First-principles data

Na2LiTlI4 (space group Cmmm) / LDA (VWN) (remark: doubtful: it includes the strain energy of another functional's geometry) / excess enthalpy over a mechanical mixture of Cmmm Na3TlI4 and Cmmm Li3TlI4: -11.23 meV per atom